Simulation summary

Cu in No. 225, Si-S complex formed by replacing two Cu atoms with one Si and one S, supercell of 108 sites, pair distance 4.46 Å, ideal sites 4.37 Å apart, 2 shared host neighbours by r²SCAN → nearest S–Cu separation 2.48 Å, displacement of S from the ideal lattice site 0.09 Å